First-principles data

Crystal	Theory	Reaction enthalpy at 298 K [kJ/mol]	Gibbs energy of reaction at 100 °C and 1 bar [kJ/mol]	Gibbs energy of reaction at 200 °C and 1 bar [kJ/mol]	Gibbs energy of reaction at 300 °C and 1 bar [kJ/mol]	Gibbs energy of reaction at 400 °C and 1 bar [kJ/mol]
the gas-phase protolysis SiH3N(CH3)2 + CH3CH(CH3)OH → SiH3OCH(CH3)2 + HN(CH3)2	ωB97M-V//ωB97X-D3(BJ)	-40.6	-39.5	-38.6	-37.6	-36.5